Within DFT-r2SCAN, technetium on the gallium site in GaP (gallium phosphide) (in its lowest form at each charge) (remark: not checked against measurements) is found to have a one third of the trace of the isotropic elastic dipole tensor, Tr(P)/3, in the 0 charge state (positive if the defect expands the lattice) of -1.3 eV.